When the reaction Si-O + HBr → Si-Br + H-O of one molecule with one Si-O bond in non-crystalline Si2N2O (at one 1.62 Å bond picked for a low transition state, with the attacked Si bonded to 2 O and 2 N, and the leaving O to 2 Si at an angle of 120° to the bond) is calculated with r2SCAN on r2SCAN+rVV10 geometries (remark: not checked against measurements; a learned potential made the glass), the energy of the molecular precursor state relative to the gas-phase molecule plus the empty glass is 0.86 eV.